Computed values

## Ca₂RhSi [No. 38]
LAK results
formation energy: -0.57 eV/atom

## SrAlGaB₂O₇ [No. 146]
MACE-MPA-0 (machine-learned potential) results
formation energy: -2.76 eV/atom

## CaAgGa₂Si [No. 44]
PBEsol results
formation energy: -0.37 eV/atom

## Mo4V2C3 [P31m]
PBEsol results
formation energy: -0.30 eV/atom

## LuPd2Ag [P4/mmm]
r2SCAN results
formation energy: -0.75 eV/atom

## HfInSeS [No. 160]
r2SCAN results
formation energy: -1.18 eV/atom

## CrN2 [P63/mmc]
MS2 results
formation energy: -0.27 eV/atom

## Mg2Zr3In3 [C222]
r2SCAN results
formation energy: -0.15 eV/atom

## CsGaPH [No. 156]
LDA results
formation energy: -0.43 eV/atom

## TiAg₂ [No. 191]
HSE06 results
remark: doubtful: it includes the strain energy of another functional's geometry
formation energy: 0.17 eV/atom

## Mg2Si3GeO10 [P-1]
PBEsol+D3 results
remark: doubtful: it includes the strain energy of another functional's geometry
formation energy: -2.65 eV/atom

## Ag2PbS2Te [Imm2]
PET-OMat-S (machine-learned potential) results
formation energy: -0.09 eV/atom

## ordered In₀.₂₅Ga₀.₅Al₀.₂₅As [No. 121]
PBEsol results
formation energy: -0.31 eV/atom

## YSi2Ge2 [P-3m1]
MS2 results
remark: doubtful: it includes the strain energy of another functional's geometry
formation energy: -0.10 eV/atom

## CaRhNiPb2 [I-4m2]
HSE06 results
formation energy: -0.21 eV/atom

## TiSe₂I₂ [No. 12]
r²SCAN+D3(BJ) results
formation energy: -0.93 eV/atom

## Ba₆SrCa₂Zn₃ [No. 35]
WC results
remark: doubtful: it includes the strain energy of another functional's geometry
formation energy: -0.05 eV/atom

## Sc₃PdGa₅ [No. 189]
MS-B86bl results
formation energy: -0.79 eV/atom

## Al₂B₃P₄N [No. 160]
r²SCAN+SOC results
formation energy: -0.06 eV/atom

## ZnAl₂SnN₄ [No. 82]
RPA@r²SCAN results
formation energy: -0.84 eV/atom

## MgScIrPb [F-43m]
PET-OMat-S (machine-learned potential) results
formation energy: -0.28 eV/atom

## Ta5Pt [Cmmm]
LDA results
remark: doubtful: it includes the strain energy of another functional's geometry
formation energy: -0.23 eV/atom

## Ti₃Ir [No. 225]
LDA results
formation energy: -0.56 eV/atom

## CaZnSi [No. 194]
PET-OMAD-S (machine-learned potential) results
formation energy: -0.48 eV/atom

## ScPdGa [No. 187]
PET-OMat-S (machine-learned potential) results
formation energy: -0.81 eV/atom

## ZrMo₃C₄ [No. 139]
GAM results
formation energy: 0.46 eV/atom

## Mo2VSi3 [Amm2]
r2SCAN results
formation energy: -0.24 eV/atom

## ordered Ta₀.₅Nb₀.₅Ni [No. 123]
rSCAN results
formation energy: -0.13 eV/atom

## VPd [No. 10]
SevenNet-l3i5 (machine-learned potential) results
formation energy: -0.18 eV/atom

## CaAl₂Se₄ [No. 97]
r2SCAN results
formation energy: -1.38 eV/atom

## PdCo8 [I4/mmm]
optB88-vdW results
remark: doubtful: it includes the strain energy of another functional's geometry
formation energy: 0.05 eV/atom

## LaCaNi4In2 [P-6m2]
HSE06 results
formation energy: -0.31 eV/atom